DFT results

Q: What does r2SCAN + Landauer transport give for the Σ13 (510)[001] symmetric tilt grain boundary in CsCl-type IrAl (remark: this method missed its lab check on pure metals' clean boundaries; the boundary changed form in its last relaxation; may not be converged)?
A: The specific resistance is 6.98 fΩ m², the mean electron reflection probability is 69.1 % and the Landauer conductance per area is 0.09898 ×10¹⁵ S/m².

Task: estimate the DFT-r2SCAN result for diffusion of the Al self-interstitial along the (101)[010] symmetric tilt grain boundary in θ-CuAl2 (remark: not checked against measurements; the defect's lowest form includes an antisite, and might come apart; a lower structure of the clean boundary exists).
Answer: migration barrier (along [010]) 0.56 eV, migration barrier (along [-101]) 0.56 eV, migration barrier in the easiest direction minus the bulk's -0.33 eV and migration barrier in the easiest direction minus the bulk's, plus the segregation energy -1.10 eV